ordered Sc0.25In0.25Ga0.5N in R-3m, no. 166 (under biaxial strain of -1.2% in the (0001) plane) was studied in DFT-r2SCAN, where its energy difference ΔE with respect to the unstrained lattice equals 5.220 meV atom⁻¹ and its mean in-plane stress σ_∥ (positive = tensile) equals -6.377 GPa. LaH2I in P-3m1, no. 164 ([11-20], [0001] shear strain component = +1.8%) was studied in r2SCAN+D3(BJ), where its energy difference ΔE with respect to the unstrained lattice equals 0.167 meV atom⁻¹ and its shearing stress (τ) equals 0.147 GPa.